First-principles data

We ran r2SCAN+rVV10 on the reaction OH* + AcOH → OAc* + H2O (AcOH = acetic acid) on H/O/TiN(111) with a full O layer on the next-layer N sites and an H:O ratio of 1:3, H sitting on O (supercell area of 0.93 nm²) (remark: this method missed its lab check on barriers; a lower path may exist; the saddle may be that of another motion) and found that its activation energy from the adsorbed state is 2.55 eV and its energy of the transition state with respect to the separated reactants is 1.58 eV. We ran HSE06-D3(BJ)//r2SCAN+rVV10 on the etch step (*N)2(*NH)Si(NH2) + HF(g) → (*N)(*NH)SiF(NH2) + *NH (HF breaking the Si-N back bond (to *N), with a neighbouring group of the surface as the proton's relay) on β-Si3N4(0001) with 6.0 NH2 and 6.0 NH per nm² (1.50 nm² cell) (remark: r2SCAN+rVV10 missed its lab check on barriers) and found that its activation barrier relative to the adsorbed state is 2.09 eV and its E_TS − E_separated reactants is 1.38 eV. When the reaction O-H* + HfCl4 → O-HfCl3* + HCl (first ligand exchange) on Si(111), with one OH on each top Si atom (surface supercell of 1.15 nm²) is calculated with ωB97M-V//r2SCAN+rVV10 (remark: r2SCAN+rVV10 missed its lab check on barriers; the saddle covers only part of the step), the activation barrier relative to the adsorbed state is 0.32 eV, the E_TS − E(separated reactants) is -0.93 eV, the reverse reaction barrier measured from an intermediate is 0.27 eV and the overall reaction barrier, maximum energy rise from any state to a subsequent state, including product desorption is 0.32 eV. We ran r2SCAN+rVV10 on the reaction SiHCl(g) + H* → SiH2Cl* (insertion in a surface bond) at a surface C atom at a step's edge on H-covered 4H-SiC(0001) with bilayer steps (2.62 nm² cell) (remark: not checked against measurements) and found that its activation barrier relative to the adsorbed state is 1.50 eV, its E_TS − E(separated reactants) is 0.80 eV and its backward reaction barrier is 2.80 eV. We ran HSE06-D3(BJ)//r2SCAN+rVV10 on the reaction N-H* + RuO4 → N-RuO3(OH)* on α-cristobalite SiO2(101) with 4.9 NH2 per nm² (1.63 nm² cell) (remark: r2SCAN+rVV10 missed its lab check on barriers; its electronic state is in doubt; the slab has a lower form; the surface is metastable, as it has a lower form) and found that its activation energy from the adsorbed state is 1.47 eV and its energy of the transition state with respect to the separated reactants is 1.01 eV. When the reaction EtI → I* + C2H5* (EtI = iodoethane) on amorphous HfO₂ film surface with an areal OH density of 6.7/nm² (supercell area of 1.19 nm²) is calculated with HSE06-D3(BJ)//r2SCAN+rVV10 (remark: r2SCAN+rVV10 missed its lab check on barriers; one patch of a glass that a learned potential made), the activation energy from the adsorbed state is 1.27 eV and the energy of the transition state with respect to the separated reactants is 0.24 eV. We ran HSE06-D3(BJ)//r2SCAN+rVV10 with a ωB97M-V cluster correction on the etch step (*Si)SiCl3 + HCl(g) → *SiH + SiCl4(g) (HCl breaking the last Si-Si back bond; once the site has reacted with 2 Cl2) on Si₀.₅Ge₀.₅(100)(2×1) with one Cl per dimer atom (cell area 1.22 nm²) (remark: r2SCAN+rVV10 missed its lab check on barriers; a barrierless path may exist; a higher saddle may lie on the way; includes the strain of a crowded layer; one random arrangement of the alloy; other bonds change too; the saddle covers only a later part of the step) and found that its transition-state energy relative to the initial state of the path is 1.13 eV and its E_TS − E_separated reactants is 0.04 eV. When the reaction Si(OH)(OtBu)3 → C12H27O4Si* + H* (by C-H scission; Si(OH)(OtBu)3 = tris(tert-butoxy)(hydroxy)silane) on bare (110) face of tungsten (supercell area of 1.13 nm²) is calculated with RPBE//r2SCAN+rVV10 (remark: r2SCAN+rVV10 missed its lab check on barriers; crowded by its periodic images; the adsorbed molecule has a nearly broken bond), the activation energy from the adsorbed state is 0.52 eV.